Mn3GaN [Pm-3m, cubic], (111) slab, Mn3Ga termination above N and, on the other side, N termination above Mn3Ga by DFT (r2SCAN) => mean surface energy γ 1.49 J m-2, average isotropic surface stress (positive = tensile) 1.3 N/m
Ca2V2O7 [C2/m], Cl on O's site, site 2c at 0 0 0.5 by r2SCAN with HSE06 band edges (remark: further charges may be stable) => unpaired-spin count for q = +1 0.00, unpaired-spin count for q = 0 1
Mg2HfO4 [C2/m, monoclinic], H(i) by DD-RSH-CAM => transition level (+/-) above Ev 5.32 eV, transition level (+/-) below Ec 2.11 eV
3C-SiC [F-43m], O on C's site next to O on C's site by DFT (r2SCAN) => metastable transition level (4+/3+) above Ev 0.71 eV, metastable triple donor level (3+/2+) above Ev -0.04 eV
Zr6CoGa2 [P-62m, hexagonal], (10-10) slab, Zr termination above Ga by DFT (r2SCAN) => specific surface energy 1.76 J m-2
TaCrP [Pnma, orthorhombic], (210) slab, P termination above Ta by DFT (r2SCAN) => Δz of surface P (positive away from the slab center) 0.01 Å
MgHg3Se4 [I-42m, tetragonal], (110) slab, MgHgSe2 termination above Hg2Se2, from the bulk band edges by hybrid DFT (HSE06) => conduction band minimum below the vacuum level 5.18 eV
CaZnGe [P63/mmc, hexagonal], (0001) slab, Ca termination above ZnGe by DFT (r2SCAN) => work function φ 3.16 eV
Na2ZnS2 [Ibam, orthorhombic], (101) slab, Na termination above S, from the bulk band edges by hybrid DFT (HSE06) => ionization energy 5.99 eV
Ca5Al2P6 [Pbam], interstitial H, in the growth that favours it most by r2SCAN with HSE06 band edges (remark: further charges may be stable) => formation energy E_f of the defect with charge +1 for a Fermi level at the top of the valence band 0.81 eV, formation energy E_f of the defect with charge -1 for a Fermi level at the top of the valence band 1.99 eV
AgNi(CO3)2 [C2/c, monoclinic], (11-1) slab, O termination above O and Ag by r2SCAN+U => specific surface energy 0.47 J m-2
delta-WN, dilute Co impurity by DFT (r2SCAN) (remark: it replaces W; with a chemical potential of 0.0 eV for the replaced atom) => solution enthalpy referenced to the pure solute element -1.01 eV